Simulation summary

EAM (force field) run on Cu3Au-type Ni3Pt (remark: without LO-TO splitting) finished: top zone-centre optical mode = 287 cm-1